DFT results

- Mo4Se3Te5 [Pm, #6], +3% strain applied along the [010] axis: rVV10 calculated band-gap energy 0.00 eV
- zinc-blende InP [F-43m], +2% biaxial strain in the (001) plane: r2SCAN+SOC calculated band-gap energy 0.64 eV [experiment: unstrained InP (zinc blende, F-43m): band gap 1.34 eV (300 K)]
- Al2Ga4P3As3 [P3m1, #156], -0.5% strain applied along the [11-20] axis: HSE06@PBE calculated band-gap energy 1.60 eV
- SnGeSiO6 [P2, #3]: HSE06 calculated band-gap energy 4.76 eV
- 8H-ZnS, -1% (0001) biaxial strain: HSE06@PBE calculated band-gap energy 3.45 eV [experiment: unstrained ZnS (8H, P63mc): band gap 3.83 eV]
- HgZnMg2STe3 [Pmm2, #25], +1% (001) biaxial strain: HSE06@PBE calculated band-gap energy 1.36 eV
- willemite-II Si3N4, uniaxial [111] strain of +1.5%, laterally clamped: HSE06@PBE calculated band-gap energy 5.47 eV [experiment: unstrained Si3N4 (amorphous): band gap 5.0 eV (stoichiometric)]
- Ga2YScN4 [R3m, #160]: optB88-vdW calculated band-gap energy 0.72 eV